According to PBEsol on HSE06 geometries, F on O's site next to Y on Hf's site in HfZrO4 in Pc (polar orthorhombic phase, Hf and Zr in alternate (001) planes, charge +1, spin 1/2, on the O site with 2 Hf and 1 Zr at a mean 2.11 Å, about C1 symmetry, nucleus: Y with 1 F at 2.20 Å and 6 O at 2.20 to 2.35 Å, part of the defect, 2.35 Å from the atom with the most spin) (remark: a lower, rearranged state exists; the isotropic part lacks core polarization) has an isotropic hyperfine constant a of yttrium-89 of 0.91 MHz and a ⁸⁹Y dipolar hyperfine coupling constant T (A∥ = A_iso + 2T) of -0.58 MHz.
At the PBEsol on HSE06 geometries level, Ge at the Y position next to a vacancy on the O sublattice in cubic Y2O3 in Ia-3, no. 206 (charge 0, spin 1/2, on the Y site with 6 O at a mean 2.28 Å, about C1 symmetry, nucleus: Y with 5 O at 2.16 to 2.35 Å, 3.68 Å from the atom with the most spin) (remark: this charge is never the stable one; the isotropic part lacks core polarization) shows an isotropic hyperfine constant a of yttrium-89 of -14.0 MHz and a ⁸⁹Y dipolar hyperfine coupling constant T (A∥ = A_iso + 2T) of -2.16 MHz.
At the r²SCAN on HSE06 geometries level, Al at the Si position next to Y at the Zr position in ZrSiO4 in I41/amd, no. 141 (charge -1, spin 1/2, about Cs symmetry, nucleus: Y with 8 O at 2.18 to 2.41 Å, part of the defect, 2.3 Å from the atom with the most spin) (remark: the isotropic part lacks core polarization) shows an isotropic hyperfine constant a of yttrium-89 of 4.75 MHz and a ⁸⁹Y dipolar hyperfine coupling constant T (A∥ = A_iso + 2T) of 0.22 MHz.